Calculated properties

The band of the umbrella of GeH3 bonded to Ge (one mode per cell) at the reacting site after the step GeH4(g) + Cl* → GeH3* + HCl(g) (at a surface Ge atom next to Si) on Cl-capped (001) face of silicon with 2×1 periodicity (in-plane cell area of 2.4 nm²) was studied in r2SCAN+rVV10 (remark: not checked against measurements; this method's intensities are noisy on Si and Ge, and weak ones by twofold or more; the product may have lower forms), where its integrated IR absorption intensity per cell, polarised along the surface normal equals 63 km/mol.
Within DFT-HSE06, the La_Al defect in Al7InN8 (Cm) (ordered compound, not a random alloy, Wyckoff site 2a, 4 × N at d_avg = 1.91 Å) is found to have a d_min(La–N), q = +1 of 2.27 Å, an off-center distance of the La dopant, charge state +1 of 0.11 Å, a d_min(La–N), q = 0 of 2.27 Å and an off-center distance of the La dopant, charge state 0 of 0.05 Å.
Within binary-encounter-Bethe (BEB) theory on Hartree-Fock orbitals with an ωB97M-V threshold, gaseous GaMe(NH2) (name: amido(methyl)gallium) (remark: not checked against measurements) is found to have a total electron impact ionisation cross-section at 8 eV of 0.0831 Å², a total electron impact ionisation cross-section at 10 eV of 0.401 Å², a total electron impact ionisation cross-section at 12 eV of 0.886 Å², a total electron impact ionisation cross-section at 15 eV of 1.79 Å², a total electron impact ionisation cross-section at 20 eV of 3.70 Å² and a total electron impact ionisation cross-section at 30 eV of 6.27 Å².
the gas-phase reaction Co(CO)2(NO)(NH3) → Co(CO)2(NO) + NH3 was studied in a collision-limit estimate on r2SCAN-D4//PBE0-D3(BJ) (remark: not checked against measurements; the program warned about an electronic state), where its upper limit of log10 k∞ (k∞ in s⁻¹) at 200 °C equals 5.2, its upper limit of log10 k∞ (k∞ in s⁻¹) at 300 °C equals 7.3 and its upper limit of log10 k∞ (k∞ in s⁻¹) at 400 °C equals 8.8.
The reaction O-Hf(NEtMe)3* + H2O → O-Hf(NEtMe)2(OH)* + HNEtMe (co-reactant's ligand exchange; following O-H* + Hf(NEtMe)4 → O-Hf(NEtMe)3* + HNEtMe; the grafted Hf is bonded to one O and one OH of the surface) on amorphous Ta2O5 with 4.7 OH per nm² (1.27 nm² cell) was studied in transition-state theory on ωB97M-V//r2SCAN+rVV10 (remark: r2SCAN+rVV10 missed its lab check on barriers; a barrierless path may exist; a higher saddle may lie on the way; one patch of a glass that a learned potential made), where its base-10 logarithm of the rate constant (s⁻¹) at 300 °C, with the adsorbed state as the initial state equals 7.6 and its base-10 logarithm of the rate constant (s⁻¹) at 400 °C, with the adsorbed state as the initial state equals 8.3.
fcc iridium (100) substrate with a thin melt-quenched ruthenium overlayer (layer with 27 atoms nm⁻², mean of 2 structures, cell cross-section 118 Å²) was studied in LAK + Boltzmann transport (remark: the same calculation in r2SCAN missed its lab check; a learned potential made the layer; so thin a layer can crystallize, which makes the result depend on the cell), where its diffusivity of surface scattering, 1 - p (0 if perfectly specular) equals 0.444 and its resistivity increase due to surface scattering times film thickness, per surface, for thick films equals 3.34 μΩ cm nm.
Within r2SCAN+rVV10 on rescaled rev-vdW-DF2 geometries, S substituting for one Si atom at a depth of 2.5 Å in Ni/Si-terminated NiSi(111) (unit cell with b < a < c) (remark: the same calculation in rev-vdW-DF2 missed its lab check on pure metals) is found to have an E_f(S_Si) referenced to H2S(g) − H2(g) and solid Si of 1.00 eV and a ΔE_seg (this site minus the equivalent site at 4.9 Å depth) of -0.01 eV.
the B(OH) + OH dissociation channel of the isolated B(OH)2 molecule was studied in r2SCAN-D4//ωB97X-D3(BJ) (remark: not checked against measurements), where its dissociation energy at 0 K equals 4.48 eV.
A Ga atom (bonded to 5 O; 2.74 Å from the defect) at interstitial H (charge -1; as H on metal; nearest metals Ga at 1.6 Å, In at 1.9 Å, Ga at 2.7 Å, Zn at 3.1 Å and Ga at 3.2 Å) in amorphous InGaZnO_x (In/Ga/Zn molar ratio 2/2/1) was studied in HSE06 on r2SCAN geometries (remark: such values missed their lab check; a learned potential made the glass; usually not the lowest form at this charge), where its C_Q (e²qQ/h) of ⁷¹Ga equals -17.5 MHz.
Within PBE0-D3(BJ)//ωB97X-D3(BJ), the gas-phase dissociative ionization e⁻ + Mn(allyl)2 → Mn(allyl)⁺ + allyl + 2 e⁻ (remark: not checked against measurements; a ground state's spin is unsure) is found to have a reaction threshold energy from thermochemistry at 0 K of 8.76 eV.
GaCl2(H2O)–SbH2 + H2O (aqueous Ga–Sb cleavage, GaSb cluster model) (hydrolyzed in pure water, 3 more waters included explicitly) was studied in PBE0-D3(BJ)/SMD//B3LYP-D4 (remark: this method missed its lab check; includes the metal's uptake of water; the metal may hold too few waters), where its Gibbs free energy of the reactant complex relative to the separated reactants at 25 °C equals -10.1 kJ/mol, its ΔG‡ of the first step (H transfer) measured from the separated reactants at 25 °C equals 78.9 kJ/mol, its G_rel of the intermediate (bond retained, no new ligand but H₂O on the metal, T = 25 °C, isolated reactants as zero) equals 58.6 kJ/mol, its Gibbs free energy of TS2 (Ga–Sb bond cleavage) relative to the separated reactants at 25 °C equals 71.4 kJ/mol and its Gibbs energy ΔG of the post-reactive complex relative to the reactants at infinite separation (25 °C) equals 16.2 kJ/mol.
gaseous Rh(OAc)⁻ (quartet, anion of: (acetato)rhodium) was studied in B2GP-PLYP-D3(BJ)//ωB97X-D3(BJ) (remark: the doublet is spin-contaminated, so the true gap may differ much; a ground state's spin is unsure), where its ΔE_elec (doublet − quartet) equals 0.18 eV.
An O atom (neighbours Ga at 1.88 Å (which has 3 O), Ga at 1.92 Å (5 O), Ga at 1.93 Å (5 O); 2.9 Å from the defect) at an O vacancy (charge +1; the missing O was bonded to 3 Ga; nearest metals Ga at 1.8 Å, Ga at 1.9 Å, Ga at 2.2 Å, Ga at 3.4 Å and Ga at 3.5 Å) in Ga2O3 with an amorphous structure was studied in LAK on r2SCAN geometries (remark: not checked against measurements; a learned potential made the glass; this form is never the stable one in HSE06), where its ¹⁷O a_iso equals -62.0 MHz, its smallest-magnitude principal value of the ¹⁷O hyperfine tensor equals -48.3 MHz, its principal value of A(¹⁷O) with the second-largest magnitude equals -48.6 MHz and its largest-magnitude principal component of the oxygen-17 hyperfine interaction equals -89.2 MHz.
Cu at the (20-21)[1-210] symmetric tilt grain boundary in hcp Ru (substituting for Ru, 4.18 solute atoms per nm²) was studied in PBEsol + Landauer transport (remark: the same calculation in r2SCAN missed its lab check on pure metals' clean boundaries; may not be converged), where its added area-specific resistance vs. the undoped boundary equals 0.195 fΩ m², its areal resistance equals 0.667 fΩ m², its mean electron reflectance equals 49.9 % and its Landauer conductance per unit area equals 0.7478 ×10¹⁵ S/m².
The reaction Ru(tmm)(CO)3 → Ru(tmm)(CO)2* + CO (Ru(tmm)(CO)3 = tricarbonyl(trimethylenemethane)ruthenium) at a full inhibitor layer of acetylacetone (enol) (bound by Hacac + OH* → C5H7O2* + H2O; 2.0 per nm²), less one molecule per cell, on a-TiO2 (4.1 OH/nm²) (1.46 nm² supercell, gas pressure 10 Pa) was studied in transition-state theory on ωB97M-V//r2SCAN+rVV10 (remark: not checked against measurements; from a constrained structure, not a true saddle; one patch of a glass that a learned potential made; with estimated vibrations), where its Arrhenius activation energy referenced to the adsorbed state at 250 °C equals 1.93 eV, its log10 k_fwd (k_fwd in s⁻¹, adsorbed reactant) at 250 °C equals -5.9, its log10 of the reverse rate constant in s⁻¹ at 250 °C equals 4.2 and its log10 of the reactive sticking probability at 250 °C equals -16.3.
Within RPBE, AlAu (P21/m) is found to have an a-axis length of 6.4464 Å, a cell length b of 3.4502 Å and a c-axis length of 6.4727 Å.
Within DFT-r2SCAN, diffusion of interstitial C in dinickel silicide (Ni2Si) (Pnma) (at the top of the highest barrier on the 3D diffusion pathway, 3 Ni and 1 Si neighboring C) is found to have a shortest carbon-nickel distance of 1.77 Å, a shortest carbon-silicon distance of 1.78 Å, a C offset from the nearest ideal Ni position of 1.32 Å and a carbon hopping distance of 2.02 Å.
atomic chlorine on the bare Cu(100) surface (at an adsorbate coverage of 0.99 per square nanometre) was studied in vdW-DF2 (remark: the same calculation in r2SCAN+rVV10 missed its lab check), where its binding energy to the surface (negative if bound) equals -3.04 eV and its adsorption energy referenced to half a gas-phase Cl2 molecule equals -1.90 eV.
Within transition-state theory on r2SCAN+rVV10, tetrakis(tert-butoxo)hafnium adsorbed on a full inhibitor layer of ethanol (bound by EtOH → C2H5O* + ½ H2; 6.7 per nm²), less one molecule per cell, on W(110) (clean surface) (1.48 nm² supercell, gas pressure 10 Pa) (remark: not checked against measurements; the reference layer relaxed to a lower form; with estimated vibrations) is found to have a log10 of the fractional coverage of physisorbed or chemisorbed intact molecules in equilibrium with the gas at 250 °C, not counting reactions of -8.9.
Within HSE06 on r2SCAN geometries, an In atom (bonded to 6 O; 3.89 Å from the defect) at interstitial H (charge -1; as a hydroxyl; nearest metals In at 2.6 Å, In at 2.6 Å, Zn at 2.7 Å, In at 2.7 Å and In at 2.9 Å) in amorphous indium zinc oxide with an atomic In:Zn ratio of 1:1 (remark: such values missed their lab check, which had only other elements; a learned potential made the glass; it may ionize in a larger cell; metals trap two of the electrons, and in HSE06 such forms are almost never as stable as charge +1) is found to have a ¹¹⁵In NMR quadrupolar coupling parameter C_Q of -144 MHz.
Within DFT (LDA), wurtzite AlN doped with 41.7% Lu on the cation sites (zero pressure, single Al28Lu20N48 SQS realization, lowest switching path found with all atoms free to move independently, 48 f.u.) (remark: not checked against measurements) is found to have a polarization switching barrier of 51.2 meV per formula unit.
one Bi atom on free-standing graphene with a four-atom vacancy (one C plus its three nearest neighbours removed) whose 6 rim atoms each carry one H (transition state for permeation through the layer) was studied in r2SCAN+rVV10, where its atom–sheet distance, measured from the sheet's mid-plane equals 0.29 Å, its net Bader charge of Bi equals 0.79 e, its Bi magnetic moment (Hirshfeld) equals 0.70 Bohr magnetons, its total spin moment M_tot equals 1 Bohr magnetons, its distance of closest approach between Bi and C atoms equals 2.25 Å and its deformation energy of the sheet equals 3.04 eV.
Within PBE0-D3(BJ)//ωB97X-D3(BJ), dissociative ionization of gaseous SiCl2Br into SiCl2 + Br⁺ + 2 e⁻ by electron impact (remark: not checked against measurements) is found to have a reaction threshold energy from thermochemistry at 0 K of 14.08 eV.
gaseous IrMeF⁺ (singlet, rearranged, cation of: fluoro(methyl)iridium) was studied in ωB97X-D3(BJ), where its d(Ir–C) equals 1.709 Å and its d(Ir–F) equals 1.807 Å.
A C atom (in C5H7O2, which has no bond to the surface; bonded to 3 H and C; one of 2 alike) of reacted acetylacetone (enol) (split into C5H7O2 (with no bond to the surface) and H (on N)) on β-Si3N4(0001) surface with 6.0 NH2 and 6.0 NH groups per nm² (surface concentration Γ = 0.67 nm⁻²) was studied in r2SCAN on r2SCAN+rVV10 geometries (remark: other products may be lower), where its Q_Bader of C (ground state) equals -0.03 e, its Bader charge of C with the core hole (hole charge included) equals -1.09 e, its adsorbate Bader electron gain in the core-hole state (overstates charge transfer) equals 0.07 and its initial-state ΔBE(C 1s) range across like atoms (max − min) equals 0.09 eV.
Al/Sc-terminated Al3Sc(111) with one Al atom 2.5 Å below the surface replaced by H (H sits at the side of the vacancy, whose formation is included) was studied in RPBE on rescaled rev-vdW-DF2 geometries (remark: the same calculation in rev-vdW-DF2 missed its lab check on pure metals; metastable, as the impurity lies lower away from the site), where its substitution energy (H taken from gaseous ½ H2, Al returned to solid Al) equals 1.63 eV and its ΔE_seg (this site minus the equivalent site at 4.9 Å depth) equals -0.01 eV.
An In atom (bonded to 6 O; 3.52 Å from the defect) at an O vacancy holding one H (charge -1; as H on metal; the missing O was bonded to 1 Ga and 3 Zn; nearest metals Zn at 1.7 Å, Zn at 1.8 Å, Zn at 2.3 Å, Ga at 2.8 Å and In at 3.5 Å) in amorphous InGaZnO_x (In/Ga/Zn molar ratio 1/2/1) was studied in DFT-r2SCAN (remark: such values missed their lab check, which had only other elements; a learned potential made the glass; metals trap two of the electrons, and in HSE06 such forms are almost never as stable as charge +1), where its ¹¹⁵In NMR quadrupolar coupling parameter C_Q equals 140 MHz and its quadrupole asymmetry parameter η equals 0.35.
An ordered monolayer of the amine C18H39N (R-NH2 → RNH2*, R = octadecyl) on bare (100)-oriented TiN surface was studied in optB88-vdW on rev-vdW-DF2 geometries (remark: this kind of calculation missed its lab check), where its energetically most favorable coverage on a per-molecule basis (out of 3.2, 3.74 and 4.48) equals 3.20 molecules/nm².
Within optB86b-vdW on r2SCAN geometries, vacancy-mediated Hf diffusion in titanium trialuminide (TiAl3) (I4/mmm) (substitutional on the Al site, paired with V_Al) (remark: not checked against measurements; an upper bound; activation energies built on it missed their lab check) is found to have a migration barrier within the (001) plane of 1.59 eV, an upper bound on the 3D migration barrier of 2.17 eV and an E_saddle,max (solute hops) − E_min (solute–vacancy pair) of 0.78 eV.
Within r2SCAN with a full core hole, an O atom (of a hydroxyl; neighbours Zn at 2.08 Å (which has 5 O), Zn at 2.11 Å (4 O), In at 2.19 Å (5 O); H at 0.975 Å; 0.98 Å from the defect) at interstitial H (charge +1; as a hydroxyl; nearest metals Zn at 2.5 Å, Zn at 2.5 Å, In at 2.7 Å, Ga at 3.0 Å and Ga at 3.0 Å) in a-InGaZnO4 model prepared by cooling at 270 K/ps (spectral broadening 1 eV, measured ZnO peak used as the energy calibration standard) (remark: not checked against measurements; a learned potential made the glass) is found to have an O K-edge absorption cross section at the 1st of 3 peaks of 1.57 Mb, a cross section at the 2nd of 3 maxima in the O K-edge NEXAFS of 1.05 Mb and an O K-edge absorption cross section at the 3rd of 3 peaks of 0.64 Mb.
Within optB88-vdW//rev-vdW-DF2, SiH4/C54-TiSi2(111) (Si termination, CH3CH(CH3)O precoverage 4.4 nm⁻²) (in-plane cell area 1.36 nm²) (remark: the search may have missed a lower arrangement of the layer; a rough estimate, and no saddle) is found to have an E_pen through the adlayer (relative to the gas phase) of 0.32 eV.
Within DFT-r2SCAN, Zn-doped tetragonal (P42/nmc) ZrO2 with Zn on 9.38% of cation sites and compensating vacancies on 4.69% of O sites (zero stress, one Zr29Zn3O61 special quasirandom structure (SQS)) (remark: the same calculation in r2SCAN+rVV10 missed its lab check; the tetragonal cell is distorted, and is tetragonal only on average) is found to have an average low-frequency dielectric constant at constant strain of 28.7, a lowest eigenvalue of the clamped static dielectric tensor of 25.7, an intermediate principal component of the static permittivity tensor (clamped) of 28.2 and an ε_max^S (static, largest principal value) of 32.1.